Relaxed structures from a DFT study of one O2 molecule on free-standing monolayer h-BN with a 13-atom hole (the three rings about one B) whose 9 rim atoms each carry one H

They can include metastable forms, forms that only their symmetry keeps from distorting, and reference structures, such as a clean host or a free molecule. Many lattices were held, and may come from another functional. Learned potentials proposed many of the starting structures, and made any amorphous part.

A sheet (41 B, 9 H, 42 N and 2 O atoms, net moment 2 μB), relaxed in r2SCAN+rVV10:
94
Lattice="14.9898 8.6544 0 -14.9898 8.6544 0 0 0 14" pbc="T T F"
O -0.322 0.47 6.319
O 0.362 16.764 6.279
H 2.753 1.596 7.075
H 1.251 2.668 7.083
N 1.252 3.674 7.128
B 3.787 2.195 7.158
H -1.241 2.666 7.169
N 3.762 3.619 7.185
N -1.24 3.672 7.194
B 2.503 4.345 7.18
B 0.006 4.359 7.186
N 2.508 5.788 7.247
N -9.984 10.116 7.228
N -3.746 3.616 7.349
N 6.254 3.62 7.3
B -2.489 4.343 7.283
B 5.01 4.346 7.263
N -7.484 5.781 7.347
N -4.99 5.784 7.342
N -2.493 5.787 7.308
N 0.007 5.801 7.253
N 5.005 5.785 7.306
B -8.732 6.502 7.334
B -6.238 6.504 7.342
B -3.74 6.505 7.339
B -1.243 6.51 7.305
B 1.257 6.51 7.278
B 3.754 6.506 7.299
N -11.195 7.917 7.297
N -8.733 7.946 7.301
N -6.238 7.947 7.34
N 3.755 7.947 7.35
N 1.257 7.951 7.343
H -12.067 8.421 7.285
B -9.986 8.664 7.27
B -7.487 8.666 7.319
N -7.486 10.11 7.325
B -8.73 10.834 7.284
B -3.768 2.194 7.426
N -6.239 3.619 7.39
B -7.489 4.34 7.377
B -4.994 4.344 7.36
B 7.503 4.341 7.375
N -9.973 5.774 7.358
N 7.498 5.782 7.405
B -11.223 6.496 7.356
B 6.252 6.505 7.37
N -3.741 7.947 7.366
N 6.253 7.946 7.397
N -1.244 7.951 7.361
B -4.99 8.667 7.369
B -2.493 8.668 7.392
B 0.007 8.666 7.383
B 2.507 8.668 7.369
B 5.004 8.667 7.385
B 7.501 8.666 7.437
N -4.99 10.109 7.403
N 0.007 10.108 7.449
N 2.506 10.108 7.416
N 5.004 10.109 7.408
N 7.501 10.109 7.431
B -6.239 10.83 7.381
B 3.756 10.83 7.419
B 6.253 10.829 7.412
B 8.745 10.833 7.431
N -6.242 12.27 7.415
N 3.756 12.27 7.426
N 6.256 12.27 7.396
B 5.008 12.991 7.394
N 2.551 14.415 7.415
H 1.678 14.917 7.427
H -2.731 1.598 7.453
N 9.985 5.773 7.527
B 8.745 6.501 7.474
N 8.747 7.946 7.482
B 9.999 8.665 7.531
N -2.493 10.108 7.452
N 10 10.116 7.474
B -3.743 10.83 7.458
B -1.244 10.823 7.491
B 1.257 10.823 7.457
N -3.744 12.268 7.517
N 1.252 12.268 7.504
B -4.995 12.99 7.49
B 2.508 12.995 7.453
B 11.233 6.494 7.612
N 11.205 7.917 7.627
N -1.238 12.266 7.572
B -2.496 12.993 7.591
B 0.008 12.956 7.585
H 12.075 8.423 7.671
H 0.011 14.151 7.666
N -2.541 14.412 7.665
H -1.669 14.911 7.721
